Calculated properties

| compound | symmetry | functional | remark | result |
|---|---|---|---|---|
| orthorhombic DyNiGe2 | Cmcm | r²SCAN | 4f levels left out | calculated band-gap energy 0.00 eV |
| monoclinic Ba2ZnGeO | P21/m | r2SCAN+rVV10 | - | energy above the convex hull 92 meV per atom; cohesive energy per atom 4.01 eV/atom; volumetric mass density 5.52 g/cm3 |